Computed values

compound & space group & theory & result \\
\hline
NdNi9Si2 & I41/amd & r2SCAN meta-GGA & Re ε$_r$ at 633 nm wavelength -11; imaginary part of the dielectric function at 633 nm 24 \\
Na$_3$MnBr$_6$ & C2/c & r²SCAN+U+rVV10 & principal EFG component V$_{zz}$ at the Mn site 4.00 ×10²¹ V/m²; Mn quadrupolar asymmetry parameter η$_Q$ 0.05; Mn quadrupolar coupling magnitude 31.9 MHz; highest nuclear quadrupole resonance frequency of manganese 9.57 MHz \\
RbLiB2H8 & Cmc2_1 & HSE06 hybrid DFT & computed bandgap 7.10 eV \\
Pu$_2$Tc$_2$Ge$_2$C & C2/m & r2SCAN meta-GGA & mean Bader effective charge Q$_B$ of Pu 1.41 e; mean Bader effective charge Q$_B$ of Tc -0.01 e; mean Bader effective charge Q$_B$ of Ge -0.72 e; mean Bader effective charge Q$_B$ of C -1.36 e \\
KLiPu2O4 & Cmcm & r2SCAN meta-GGA & total magnetic moment per atom 0.00 Bohr magnetons per atom \\
PdGa$_3$ & Pnma & r2SCAN meta-GGA & bulk resistivity times mean free path along the axis where the product is largest 15.0 ×10⁻¹⁶ Ω m² \\
Cs$_2$MnV$_2$O$_6$Cl$_2$ & Cmm2 & r²SCAN+U & mean atomic spin moment of manganese including its induced spin density 5 Bohr magnetons \\
CuRe$_2$(NH$_3$)$_4$O$_8$ & P$\bar{1}$ & r²SCAN+rVV10 & absolute value of the spin moment μ$_S$ at the Cu site (SOC included) 0.65 Bohr magnetons; total spin magnetic moment with spin-orbit coupling 1.00 μB per formula unit \\